hybrid DFT (HSE06) gives NaGeSi2BO8 (P-1) a calculated least direct gap of 6.49 eV.
hybrid DFT (HSE06) predicts that In2(CN2)3 (Im-3) has a calculated least direct gap of 3.82 eV and a calculated band gap with spin-orbit coupling of 3.81 eV.
hybrid DFT (HSE06) predicts that MgAl2Te4 (I-4) has a calculated least direct gap of 2.99 eV and a calculated band gap with spin-orbit coupling of 2.66 eV.
hybrid DFT (HSE06) predicts that K2Sn3O7 (P-1) has a calculated least direct gap of 4.10 eV.